According to LDA, monoclinic InAl4As2Sb3 (space group #8) (remark: doubtful: it includes the strain energy of another functional's geometry) has an energy of mixing from In5As2Sb3 and Al5As2Sb3 in the Cm structure of 5.993 meV/atom. According to LDA, AlIn4As2Sb3 (space group Cm) (remark: doubtful: it includes the strain energy of another functional's geometry) has an energy of mixing from In5As2Sb3 and Al5As2Sb3 in the Cm structure of 3.539 meV/atom.